one-shot HSE06 on r²SCAN+rVV10 orbitals and geometries gives a free-standing (001) film of 8 cation layers cut from monoclinic (P21/c) ZrO2 (with 2 H2O taken up on each face per 27 Å² cell) (remark: not checked against measurements; sensitive to the arrangement of H; the k-mesh can miss a band edge) an electron affinity (from the bulk band edge, mean of both faces) of 1.81 eV.

one-shot HSE06 on r²SCAN+rVV10 orbitals and geometries predicts that an m-Hf0.5Zr0.5O2 (111) slab in vacuum (P21/c, 5 cation layers) (clean (1×2) slab, Hf planes alternating with Zr planes) (remark: not checked against measurements; the k-mesh can miss a band edge) has an electron affinity (from the bulk band edge, mean of both faces) of 2.56 eV.

r²SCAN+rVV10 predicts that an m-HfO2 (111) slab in vacuum (P21/c, 3 cation layers) (4 H2O adsorbed on each surface per 49 Å² cell) (remark: not checked against measurements; sensitive to the arrangement of H; the k-mesh can miss a band edge) has an electron affinity (from the bulk band edge, mean of both faces) of 1.73 eV.